GeS, neutral S vacancy (V_S) in a sheet, 32 atoms/cell / HSE03 / computed maximum gap around the Fermi energy: 1.390 eV / computed HOMO-LUMO gap: 1.390 eV
Ta3VO10 (Pm, No. 6), Cl atom occupying an O lattice site (Cl_O) (site 3 of 10), 10% Cl substitution / DFT (PBE) / length of lattice vector a: 3.904 Å / cell parameter along the b axis: 3.916 Å / lattice parameter c: 12.93 Å / average bond length at the dopant site (3 nearest neighbors): 2.446 Å / ΔV_atom/V_atom: 2.636 %
HfTaTi2Ge4Si4 (C222, No. 21) / SCAN / computed band gap E_g: 0.00 eV
SnSiGe2 (I-42d, No. 122), neutral Ge-on-Sn antisite defect (Ge_Sn), in-plane strain: -3% biaxial, plane: (001), cell size: 32 atoms, μ_i = μ_i(pure element) / DFT (PBE) (remark: doubtful: it includes the strain energy of another functional's geometry) / defect formation enthalpy ΔH_f: -0.28 eV
ZrTa3C4(010) (P2_1/m, No. 11), 4.8 Å thick / MACE-MPA-0 (machine-learned potential) / E_surf: 3.02 J/m2
CoRu(001) (Cmcm, No. 63), 11.7 Å thick / optB86b-vdW / DOS near E_F (about ±0.2 eV): 1.482 states/eV per atom / spin polarisation in the vicinity of the Fermi level: -1.86 % / maximum site-projected spin moment: 1.198 Bohr magnetons
SnGeF4 (P21) / DFT-LDA (remark: doubtful: it relaxed to a cell whose proportions differ from the given one's by over 8%) / volume per atom: 14.1 A^3/atom
lautite (CuAsS) (Pnma), (100) surface, 16.8 Å film / DFT-LDA (remark: doubtful) / DOS near E_F (about ±0.2 eV): 0.062 states/eV per atom
InGaSbBi (R3m, No. 160) / PET-OMAD-S (machine-learned potential) / volume per atom: 33.1 A^3/atom
orthorhombic CaTiO3(001), 8.0 Å thick / rigid-ion Morse (force field) / E_surf: 1.66 J/m2
ZrOs2 (P63/mmc), Sc substituting for Zr, 1 in 12 / r2SCAN+SOC / DOS near E_F (about ±0.4 eV): 0.843 states/eV per atom
AgHg3Li12 (Pm-3m, No. 221) / DFT (PBE) / D_calc: 4.757 g/cc / nearest-neighbor distance averaged over all atoms: 2.810 Å / length of lattice vector a: 6.517 Å / Hg–neighbour distance averaged over the 8 closest atoms: 2.830 Å / Ag–neighbour distance averaged over the 8 closest atoms: 2.799 Å